crystal & case & theory & bond length from Ru to the ligand's O on N [Å] & length of the bond between Ru and the amine N of the ligand [Å] & shortest Ru–OH2 bond length [Å] & maximum Ru–O(water) bond length [Å] \\
\hline
aqueous [Ru(NH2OH)2(H2O)4]³⁺ & octahedral, doublet, ligand bound by 1 O on N and 1 amine N, protonated at O on N and amine N; ligand, in any protonation state: hydroxylamine & B3LYP-D4/C-PCM with no outer waters & 1.937 & 2.066 & 2.078 & 2.102 \\